crystal & case & theory & remark & ionization potential [eV] \\
\hline
SnSSe & ultrathin sheet, uniaxially strained in-plane by +1.5%, normal to a shortest lattice vector & DFT (LDA) & - & 6.34 \\
CrCl₃ & ultrathin sheet & DFT-PBE & - & 6.89 \\
WSSe & sheet, +2% biaxial strain in its plane & RPBE & doubtful & 5.66 \\
SnHfS₄ & ultrathin sheet, same cell size and shape as TiSnS₄ & DFT-PBE & - & 6.36 \\
Sb2Te3 & sheet & hybrid DFT (HSE06) & - & 5.18 \\
GeSb₂Se₂Te₂ & ultrathin sheet, in-plane strain: +2.4%, biaxial & DFT-PBE & doubtful & 4.48 \\
GeP & ultrathin sheet & DFT-PBEsol & - & 5.64 \\
ZrS2 & sheet, on the lattice of SnS2 & DFT (LDA) & - & 6.51 \\